Simulation summary

With r2SCAN+rVV10, we obtain for lanthanum oxyorthosilicate (10-1)/calcium chromate (101) an ideal work of separation of 1.03 J m-2, a shortest interatomic distance across the interface of 2.22 angstrom and a dipole-induced potential shift at the interface of 1.56 eV.
Calculations on Fm-3m Ag(110) on Pm-3m Ca3SnO(110) with r2SCAN+rVV10 with HSE06 band edges (remark: this method failed a lab check: a barrier's change between two metals on one substrate) yield a φBn of 0.71 eV and a φBp of -0.47 eV.
With r2SCAN+rVV10, we obtain for silicon (110)/Sr3BiN (110) an ideal work of separation of 1.37 J m-2, a shortest interatomic distance across the interface of 2.64 angstrom and a dipole-induced potential shift at the interface of 3.38 eV.
With r2SCAN with HSE06 band edges, we obtain for NbIr on AlN(10-10) (remark: this method failed its lab check) a φBn of 2.96 eV and a φBp of 2.65 eV.
Calculations on rhombohedral lanthanum aluminate (10-14)/indium monosulfide (100) with r2SCAN+rVV10 yield an ideal work of separation of 0.57 J m-2, a shortest interatomic distance across the interface of 2.12 angstrom and a dipole-induced potential shift at the interface of -1.40 eV.
Calculations on IrGe (101)/indium monoselenide (0001) [P-6m2] with r2SCAN+rVV10 (remark: this method failed a lab check: work of separation) yield an ideal work of separation of 0.39 J m-2.
With r2SCAN with HSE06 band edges, we obtain for gallium nitride (0001) contacted by Sc3RuC4 (remark: this method failed its lab check) a φBn of 1.06 eV and a φBp of 2.10 eV.
With HSE06+SOC, we obtain for the In0.125Al0.0625Ga0.8125Sb/gallium antimonide heterojunction grown on GaSb(001) a conduction band offset ΔEc (positive if lower in In0.125Al0.0625Ga0.8125Sb) of 0.026 eV, a valence band offset ΔEv (positive if lower in GaSb) of 0.025 eV, a calculated band gap Eg of In0.125Al0.0625Ga0.8125Sb of 0.539 eV and a calculated band gap Eg of GaSb of 0.589 eV.
With r2SCAN with HSE06 band edges, we obtain for diamond (001) contacted by Au2Pb (remark: this method failed its lab check) a φBn of 4.33 eV and a φBp of 0.97 eV.
Calculations on P42/nmc HfO2(100) on Fm-3m K2Pt(111) with r2SCAN+rVV10 yield an ideal work of separation of 0.97 J m-2, a shortest interatomic distance across the interface of 2.49 angstrom and a dipole-induced potential shift at the interface of 1.91 eV.
Calculations on Cu6Sn5 (100)/InGaP2 (100) [zincblende (110)] with r2SCAN+rVV10 (remark: this method failed a lab check: work of separation) yield an ideal work of separation of 1.17 J m-2.
With r2SCAN+rVV10, we obtain for rhombohedral gallium oxide (0001)/silver (111) (remark: this method missed its lab check) a bulk static dielectric constant of the film material along the film normal of 17.9 and a bulk high-frequency dielectric constant of the film material along the film normal of 3.95.
With r2SCAN+rVV10, we obtain for ditantalum nitride (0001)/CuBSe2 (103) a shortest interatomic distance across the interface of 2.10 angstrom and a dipole-induced potential shift at the interface of -0.34 eV.
With r2SCAN+rVV10 with HSE06 band edges, we obtain for a Ho2O2Se (01-11)/c-BN (110) heterostructure (remark: 4f levels left out) a valence band offset ΔEv (positive if lower in BN) of 1.53 eV and a conduction band offset ΔEc (positive if lower in BN) of -1.30 eV.
With r2SCAN+rVV10, we obtain for SrGa4 (103)/dimolybdenum boride (101) an ideal work of separation of 3.22 J m-2, a shortest interatomic distance across the interface of 2.51 angstrom and a contact potential of -0.14 eV.
Calculations on tungsten disilicide (001)/zirconium disulfide (0001) with r2SCAN+rVV10 (remark: this method failed a lab check: work of separation) yield an ideal work of separation of 0.92 J m-2.
With r2SCAN+rVV10, we obtain for Ag3Sn (100)/SrZrN2 (10-14) (remark: this method failed a lab check: work of separation) an ideal work of separation of 0.96 J m-2.
Calculations on a boron phosphide (100)/germanium monosulfide (100) heterostructure with r2SCAN+rVV10 with HSE06 band edges yield a valence band offset ΔEv (positive if lower in GeS) of 0.19 eV and a conduction band offset ΔEc (positive if lower in GeS) of 0.45 eV.
Calculations on largely disordered Ba on amorphous Al2O3 with 2 O/nm² between them with r2SCAN with HSE06 band edges (remark: a learned potential made the glass; doubtful) yield a φBp of 5.278 eV.
Calculations on the NiGe/Ge interface with NiGe(010) ∥ Ge(001) with HSE06 hybrid DFT (remark: an idealized interface; the same calculation in r2SCAN failed its lab check) yield an n-type Schottky barrier height of 0.64 eV and a barrier height for hole injection from the contact of 0.11 eV.
Calculations on 4H-SiC covered by amorphous Y0.7Hf0.3ON0.43 with dielectric-dependent PBE0 (remark: a learned potential made the glass) yield a calculated forbidden gap width of the dielectric of 3.940 eV.
Calculations on a germanium monosulfide (001)/hafnium oxide (010) [Pbca] heterostructure with r2SCAN+rVV10 with HSE06 band edges yield a valence band offset ΔEv (positive if lower in HfO2) of 3.27 eV and a conduction band offset ΔEc (positive if lower in HfO2) of -1.05 eV.
With r2SCAN meta-GGA, we obtain for sodium in an interstitial site at the Si(110)/SiO2 interface, graded-interface model (1.59·10¹⁴ at./cm²) (remark: an idealized interface; this method failed its lab check) an energy of segregation from the silicon interior to the interface of -2.37 eV.
Calculations on a gallium phosphide (110)/aluminum phosphide (110) heterostructure with r2SCAN+rVV10 with HSE06 band edges (remark: this method missed its lab check) yield a conduction band offset ΔEc (positive if lower in AlP) of 0.62 eV.